Calculated properties

* Y6ScGaN8 in P2/m: PET-MAD-S 1.6 (machine-learned potential) G_VRH 98.54 GPa, polycrystalline Young's modulus (Hill) 244.8 GPa